{"formula": "gas-phase dissociation Mo(NtBu) → Mo + NtBu", "xc": "r2SCAN-D4//ωB97X-D3(BJ)", "remark": "not checked against measurements; a ground state's spin is unsure", "bond dissociation energy at 0 K [eV]": 2.87}
{"formula": "the gas-phase dissociation B(NH2)2 → B(NH2) + NH2", "xc": "PBE0-D3(BJ)//ωB97X-D3(BJ)", "remark": "not checked against measurements", "bond dissociation energy at 0 K [eV]": 4.16}
{"formula": "the gas-phase dissociation AsMe2(iPr) → AsMe(iPr) + CH3", "xc": "ωB97M-V//ωB97X-D3(BJ)", "remark": "not checked against measurements", "bond dissociation energy at 0 K [eV]": 2.78}
{"formula": "gas-phase dissociation GaCl3(thf) → GaCl3 + THF", "case": "thf: tetrahydrofuran", "xc": "ωB97M-V//ωB97X-D3(BJ)", "remark": "not checked against measurements", "bond dissociation energy at 0 K [eV]": 1.23}
{"formula": "TaCl3Br → TaCl3 + Br (gas phase)", "xc": "PBE0-D3(BJ)//ωB97X-D3(BJ)", "remark": "not checked against measurements; a ground state's spin is unsure", "bond dissociation energy at 0 K [eV]": 3.77}
{"formula": "LaH2(OH) → LaH2 + OH (gas phase)", "xc": "PBE0-D3(BJ)//ωB97X-D3(BJ)", "remark": "not checked against measurements", "bond dissociation energy at 0 K [eV]": 5.26}
{"formula": "gas-phase dissociation HfCl(NMe2) → Hf(NMe2) + Cl", "xc": "B2GP-PLYP-D3(BJ)//ωB97X-D3(BJ)", "remark": "not checked against measurements; the spin-orbit correction may lower a closed shell slightly too much", "bond dissociation energy at 0 K [eV]": 5.29}
{"formula": "FCN → CF + N (gas phase)", "case": "parent molecule: cyanogen fluoride", "xc": "ωB97M-V//ωB97X-D3(BJ)", "remark": "not checked against measurements", "bond dissociation energy at 0 K [eV]": 7.24}
{"formula": "the gas-phase dissociation GeF4(OH2) → GeF4 + H2O", "xc": "PBE0-D3(BJ)//ωB97X-D3(BJ)", "remark": "not checked against measurements", "bond dissociation energy at 0 K [eV]": 0.28}
{"formula": "Si2H3 → SiH2Si + H (gas phase)", "case": "parent molecule: disilenyl radical", "xc": "r2SCAN-D4//ωB97X-D3(BJ)", "remark": "not checked against measurements", "bond dissociation energy at 0 K [eV]": 2.92}
{"formula": "gas-phase dissociation SiH3(OtBu) → SiH3 + OtBu", "xc": "B2GP-PLYP-D3(BJ)//ωB97X-D3(BJ)", "remark": "not checked against measurements", "bond dissociation energy at 0 K [eV]": 4.76}
{"formula": "gas-phase dissociation SiPh(OMe) → SiPh + OCH3", "xc": "PBE0-D3(BJ)//ωB97X-D3(BJ)", "remark": "not checked against measurements", "bond dissociation energy at 0 K [eV]": 4.42}
{"formula": "gas-phase dissociation OEt → MeCHO + H", "case": "parent molecule: ethoxyl radical", "xc": "r2SCAN-D4//ωB97X-D3(BJ)", "remark": "not checked against measurements; a structure keeps a stray imaginary mode", "bond dissociation energy at 0 K [eV]": 0.86}
{"formula": "gas-phase dissociation In(allyl)3 → In(allyl)2 + allyl", "xc": "r2SCAN-D4//ωB97X-D3(BJ)", "remark": "not checked against measurements", "bond dissociation energy at 0 K [eV]": 1.52}
{"formula": "gas-phase dissociation SiMeEt → SiEt + CH3", "xc": "ωB97M-V//ωB97X-D3(BJ)", "remark": "not checked against measurements", "bond dissociation energy at 0 K [eV]": 3.23}
{"formula": "gas-phase dissociation GaMe(OMe)2 → Ga(OMe)2 + CH3", "xc": "PBE0-D3(BJ)//ωB97X-D3(BJ)", "remark": "not checked against measurements", "bond dissociation energy at 0 K [eV]": 3.13}